Simulation summary

monoclinic HfO2 (P21/c), Si on Hf's site, charge -2 | r2SCAN | nearest-neighbor Si–O distance 1.76 Å | Si–O stretching force constant for the nearest O atom 8.3 eV/Å² | d(Si–O) for the 2nd closest O atom 1.77 Å | bond-stretching force constant between silicon and its 2nd closest oxygen atom 7.6 eV/Å² | separation between silicon and its 3rd closest neighbouring oxygen atom 1.83 Å | spring constant for stretching between silicon and the 3rd closest oxygen atom 4.5 eV/Å²
clean (0001) surface of the β polymorph of Si3N4, band of the antisymmetric C-H stretch of CH3 bonded to N (the higher in wavenumber of 2 such; 4 modes per cell) at the reacting site after the step Hf(NEtMe)4 → Hf(NEtMe)3* + NEtMe*, 1.5 nm² cell | rev-vdW-DF2 (remark: not checked against measurements; the product may have lower forms) | I_IR per cell (E ⊥ surface) 4.6 km/mol
single Rh adatom on a pseudomorphic two-layer Ir film on Rh(111) | PBEsol (remark: the added element's arrangement is assumed) | closest Ir separation at the diffusion saddle point (lowest-barrier hop) 2.42 Å | perpendicular height at the transition state for the most favourable hop, referenced to the clean surface's highest atom 1.98 Å | Bader charge at the transition state of the lowest-barrier hop 0.09 e | absolute Hirshfeld spin moment of the adatom at the saddle point of the easiest hop 0.00 μ_B
the gas-phase dissociation BCl2Br → BCl2 + Br | ωB97M-V//ωB97X-D3(BJ) (remark: not checked against measurements) | bond cleavage energy at 0 K 4.28 eV
fourth intermediate in the aqueous cleavage of the Si-N bond of Si(NH2)2F-NHSiH3 (a cluster model of silicon nitride) by H2O2 (keeping its O-O bond), 3 further explicit waters, etchant at 1 mol/L, associative path; at this point: adduct | ωB97M-V/SMD//B3LYP-D4 | Wiberg bond index of the Si–N bond to the leaving group 0.78 | IAO charge on the central Si atom 1.84 e | net atomic charge of the leaving N from IAO population analysis -1.18 e | Si-O WBO (newly formed bond) 0.75
α-Ge, O_Ge, net spin 0 μB at charge 0 and 1 μB at charge -1 | HISS (remark: it has rearranged away from the named sites; from an extrapolated curve; such barriers missed their lab check, and real ones can be far lower) | classical activation energy for hole capture at charge -1, from the CC diagram 0.27 eV
anatase TiO2 (I41/amd), Cl_O | HSE06 (remark: a further charge may be stable; this method missed its lab check) | maximum stable charge state 1 e | lowest thermodynamically stable charge state 0.00 e
third intermediate in the aqueous cleavage of the Si-N bond of Si(NH2)2(OH)-NHSiH3 (a cluster model of silicon nitride) by acetic acid, 3 further explicit waters, etchant at 1 mol/L, associative path; at this point: adduct | B3LYP-D4/C-PCM | Si(central)–N(leaving) bond length 1.732 Å
Zn17La2 (R-3m), r2SCAN structure | LAK + Boltzmann transport with a constant relaxation time (remark: the same calculation in r2SCAN missed its lab check on Hall coefficients for a constant mean free path) | ordinary low-field Hall coefficient R_H for B ∥ a at 295 K (negative for electrons) 0.278 ×10⁻¹⁰ m³/C | initial slope dρ_H/dB of the ordinary Hall resistivity at 295 K for B ∥ c (negative if electron-like) 4.16 ×10⁻¹⁰ m³/C | ordinary Hall effect (OHE) coefficient averaged over orientations at 295 K (weak field, negative for electrons) 1.57 ×10⁻¹⁰ m³/C
a-SiO2 (4.1 OH/nm²), reaction O-H* + Ru(PhEt)(Et-chd) → O-Ru(PhEt)(Et-chd·H)* (Ru(PhEt)(Et-chd) = (1-ethyl-1,4-cyclohexadiene)(ethylbenzene)ruthenium) at a full inhibitor layer of butylphosphonic acid (bound by BuPO3H2 + OH* → PC4H10O3* + H2O; 3.4 per nm²), less one molecule per cell,, 1.45 nm² cell | r²SCAN+rVV10 (remark: a spectator ligand has slipped on or left its metal; an unconfirmed saddle; one patch of a glass that a learned potential made; the slab has a lower form) | interatomic distance between the reacting hydrogen and carbon atoms at the transition state 1.38 Å | interatomic distance between the reacting ruthenium and oxygen atoms at the transition state 3.11 Å | interatomic distance between the reacting oxygen and hydrogen atoms at the transition state 2.12 Å | interatomic distance between the reacting ruthenium and carbon atoms at the transition state 2.14 Å
aqueous reaction Si(NH2)2F-NHSiH3 + F⁻ (Si–N cleavage, SiN_x cluster model), 4 further explicit waters, etchant at 1 mol/L, associative path | r²SCAN-D4/SMD//B3LYP-D4 (remark: this method missed its lab check; the change with temperature is unreliable; probably overstates the barrier, as another protonated group would leave first; ωB97M-V's Si-N barriers are far below those from measured etch rates) | lg(k/s⁻¹) per bond from Eyring theory at 80 °C and c(etchant) = 1 mol/L 1.9
gas-phase reaction YCp3(NH3) → YCp3 + NH3 | PBE0-D3(BJ) (remark: not checked against measurements) | bond dissociation enthalpy (BDE) at 298 K 73.9 kJ mol⁻¹ | ΔS_rxn at 298 K and 1 bar 137 J/(mol K)